DFT results

AgAu5 [P-1, triclinic] by HSE06 hybrid DFT → average volume per atom 17.6 A^3/atom